RPBE//rev-vdW-DF2 predicts that the reaction HI* → H* + I* on Ru(0001) precovered with 11.8 F per nm² (1.02 nm² cell) (remark: the clean surface's value is doubtful) has an energy of the transition state less that on the clean surface, both relative to the gas of 1.21 eV. optB88-vdW//rev-vdW-DF2 gives the reaction chd* → cyclo[CH2CHCHCHCHCH]* + H* on Ir(111) precovered with 3.1 acac per nm² (1.61 nm² cell, acac: acetylacetonate, chd: 1,3-cyclohexadiene) (remark: the same calculation in rev-vdW-DF2 missed its lab check on clean surfaces' barriers; the layer has a lower arrangement that the search missed; the layer rearranges into a higher form than its reference, and a lower one may exist; the search may have missed a lower arrangement of the layer; it binds differently on the clean surface; the clean surface's cell may differ in width) an energy of the transition state less that on the clean surface, both relative to the gas of 2.56 eV. rev-vdW-DF2 predicts that the reaction (CH3)2NNH2* → N(CH3)2* + NH2* on Rh(111) precovered with 2.5 Me-amd per nm² (1.57 nm² cell, Me-amd: N,N'-dimethylacetamidinate) (remark: this method missed its lab check on clean surfaces' barriers; the clean surface's cell may differ in width) has an energy of the transition state less that on the clean surface, both relative to the gas of 0.69 eV.